Computed values

r²SCAN run on wurtzite GaN (space group P6₃mc), substitutional Si impurity at the Ga site complexed with a substitutional Be impurity at the Ga site, charge 0, Cs symmetry, local vibrational mode: the 9th highest of 9, shared by the defect's Si and Be, in a phonon gap (remark: its lab check passed, but had no case like this) finished: isotopic shift Δν in the harmonic approximation (³⁰Si relative to ²⁸Si at the Si atom of the defect) = -3.3 cm^-1, harmonic wavenumber shift Δν for ¹⁵N-for-¹⁴N substitution at one nitrogen atom 1.76 Å from the defect's silicon = -1.2 cm^-1